Simulation summary

With r2SCAN, we obtain for Ag8S (F-43m) an E_f of 0.25 eV per atom. With r2SCAN, we obtain for Fe2MnO4 (Fd-3m, No. 227) (remark: doubtful: it includes the strain energy of another functional's geometry) an E_f of -1.46 eV per atom. As measured, it has a formation enthalpy of -292.8 kcal/mol (spinel, 298 K, galvanic cell EMF).